Computed values

r2SCAN meta-GGA gives orthorhombic Sc3AsSe2 (space group #71) a magnetic moment of 0.00 Bohr magnetons per atom.
r2SCAN meta-GGA predicts that a trigonal Fe7Ni2(12-33) slab (space group #164) has a surface formation energy of 2.55 J m-2.
r2SCAN meta-GGA gives orthorhombic AgCd2GaS4 (space group #31) an enthalpy of formation of -0.72 eV/atom.
r2SCANh predicts that Ca2Ge3O8 (space group C2/m) (remark: without LO-TO splitting) has a maximum zone-center phonon frequency (no LO-TO splitting) of 727 cm-1.